Q: What does r2SCAN+rVV10 give for the polar o-phase of Hf₀.₅Zr₀.₅O₂ (Pca2₁) ((101) film, +2% biaxial strain, Hf₁₆Zr₁₆O₆₄ SQS cell, homogeneous polarization switching via Pbcm with O crossing the cation planes)?
A: The mean travel of the anions relative to the cations is 0.736 Å and the effective charge of an anion over its travel is -2.05 e.

Task: estimate the r2SCAN+rVV10 result for polar o-ZrO₂ with 3.12% of the cations replaced by Zn and 1.56% of the O sites left vacant as compensation ((001) film with εxx = εyy = +2% in the film plane, one Zr₃₁ZnO₆₃ SQS supercell, homogeneous reversal, former spacer layers carrying the polarization afterwards and former polar layers acting as spacers).
Answer: mean travel of the anions relative to the cations 0.484 Å and effective charge of an anion over its travel -1.89 e

Task: estimate the r2SCAN+rVV10 result for wurtzite GaN with Ca on 8.33% of the cation sites and Si on 8.33% of the cation sites ((0001) film at 0% biaxial strain, one quasi-random Ga40Ca4Si4N48 cell, uniform polarization reversal through the layered hexagonal structure).
Answer: mean travel of the anions relative to the cations 1.284 Å and effective charge of an anion over its travel -2.98 e

Task: estimate the r2SCAN+rVV10 result for HfO₂ (polar orthorhombic, No. 29) doped with Si and Sn on 6.25% and 6.25% of the cation sites respectively (0 GPa, one Hf₂₈Si₂Sn₂O₆₄ quasirandom supercell, spatially uniform +P to −P switching, cross-plane oxygen motion through Pbcm) (remark: the polar phase is strongly distorted).
Answer: mean travel of the anions relative to the cations 0.904 Å and effective charge of an anion over its travel -2.04 e

Q: What does r2SCAN+rVV10 give for polar orthorhombic (Pca21) Hf0.5Zr0.5O2 with La on 6.25% of the cation sites and Ta on 6.25% of the cation sites ((001) film at -2% biaxial strain, one quasi-random Hf14Zr14La2Ta2O64 cell, uniform polarization reversal through the tetragonal structure)?
A: The mean travel of the anions relative to the cations is 0.579 Å and the effective charge of an anion over its travel is -2.04 e.

Task: estimate the r2SCAN+rVV10 result for ZrO₂ (polar orthorhombic, No. 29) doped with Ca and Nb on 6.25% and 12.5% of the cation sites respectively (fully relaxed at zero stress, one Zr₂₆Nb₄Ca₂O₆₄ special quasirandom structure, uniform switching path that exchanges the polar and spacer layers).
Answer: mean travel of the anions relative to the cations 0.555 Å and effective charge of an anion over its travel -1.99 e

Task: estimate the r2SCAN+rVV10 result for (In, Y)-codoped w-AlN with In on 16.7% and Y on 16.7% of cation sites (zero external stress, single Al₃₂In₈Y₈N₄₈ SQS cell, concerted ferroelectric switching via layered hexagonal geometry).
Answer: mean travel of the anions relative to the cations 1.195 Å and effective charge of an anion over its travel -2.98 e

Q: What does r2SCAN+rVV10 give for polar orthorhombic (Pca21) HfO2 with Pr on 6.25% of the cation sites and compensating vacancies on 1.56% of the O sites (stress-free, one quasi-random Hf30Pr2O63 cell, uniform polarization reversal with oxygen crossing the cation planes, through Pbcm)?
A: The mean travel of the anions relative to the cations is 0.694 Å and the effective charge of an anion over its travel is -2.04 e.

Task: estimate the r2SCAN+rVV10 result for Pca2₁ ZrO₂ with an uncompensated oxygen-vacancy concentration of 3.12% of the O sublattice ((001) film, in-plane strain +2% (biaxial), Zr₃₂O₆₂ cell, uniform P → −P via Pbcm, O ions crossing cation planes).
Answer: mean travel of the anions relative to the cations 0.715 Å and effective charge of an anion over its travel -2.09 e

Q: What does r2SCAN+rVV10 give for Hf₀.₅Zr₀.₅O₂ (polar orthorhombic, No. 29) doped with Mg and Ta on 3.12% and 6.25% of the cation sites respectively (0 GPa, one Zr₁₅Hf₁₄Ta₂MgO₆₄ quasirandom supercell, spatially uniform +P to −P switching, cross-plane oxygen motion through Pbcm)?
A: The mean travel of the anions relative to the cations is 0.699 Å and the effective charge of an anion over its travel is -2.02 e.

Q: What does r2SCAN+rVV10 give for HfO₂ (polar orthorhombic, No. 29) doped with Sr and Ta on 6.25% and 12.5% of the cation sites respectively (fully relaxed at zero stress, one Hf₂₆Ta₄Sr₂O₆₄ special quasirandom structure, uniform switching path that exchanges the polar and spacer layers)?
A: The mean travel of the anions relative to the cations is 0.539 Å and the effective charge of an anion over its travel is -1.97 e.

Task: estimate the r2SCAN+rVV10 result for ZrO₂ (polar orthorhombic, No. 29) doped with Mg and W on 3.12% and 3.12% of the cation sites respectively (fully relaxed at zero stress, one Zr₃₀MgWO₆₄ special quasirandom structure, uniform switching path that exchanges the polar and spacer layers).
Answer: mean travel of the anions relative to the cations 0.561 Å and effective charge of an anion over its travel -1.98 e

Q: What does r2SCAN+rVV10 give for the polar o-phase of ZrO₂ (Pca2₁) (biaxial strain -1% in the (101) film plane, domain-wall-free switching through Pbcm with oxygen anions penetrating the cation planes)?
A: The mean travel of the anions relative to the cations is 0.675 Å and the effective charge of an anion over its travel is -2.02 e.

Q: What does r2SCAN+rVV10 give for orthorhombic Pca21 HfO₂ in which Y atoms clustered next to one another take 12.5% of the metal sites and 3.12% of the O atoms are removed to balance the charge (homogeneous switching, Pca2_1 → Pbcm → Pca2_1 with O crossing the cation planes, stress-free Hf₂₈Y₄O₆₂ cell)?
A: The mean travel of the anions relative to the cations is 0.777 Å and the effective charge of an anion over its travel is -2.00 e.